First-principles data

tetragonal tungsten trioxide (001)/orthorhombic silver(III) oxide (010) interface | r²SCAN+rVV10 with HSE06 band edges | valence offset (film less substrate): -0.841 eV | conduction offset (film less substrate): -0.877 eV
germanium selenide/MoSi<sub>2</sub>N<sub>4</sub> bilayer | r²SCAN+rVV10 | binding energy: 18.9 meV/Å² | spacing: 3.33 Å | interface dipole: 0.199 eV
cubic cesium chloride (100) with a cubic titanium nitride (100) overlayer, lattice match 2 | r²SCAN+rVV10 | shortest distance across: 2.65 Å | interface dipole: -0.176 eV
orthorhombic zirconia (100) with an orthorhombic trinickel boride (011) overlayer | r²SCAN+rVV10 | shortest distance across: 1.90 Å | interface dipole: 0.248 eV